Ru2GeP [P2_1/c, #14] was studied in r²SCAN, where its reflectivity (450 nm) equals 48 %, its reflectivity (550 nm) equals 46 %, its reflectivity (633 nm) equals 45 % and its reflectivity (650 nm) equals 45 %.
Within r²SCAN, Pt2Mg2Y [Cmc2_1, #36] is found to have a reflectivity (450 nm) of 51 %, a reflectivity (550 nm) of 58 %, a reflectivity (633 nm) of 65 % and a reflectivity (650 nm) of 66 %.